{"compound": "Bi4FeS7(010) surface", "space_group": "C2/m", "system": "terminated by Bi4FeS7 over Bi4FeS7, from the bulk band edges", "method": "DFT (r2SCAN)", "ionisation energy [eV]": 4.78}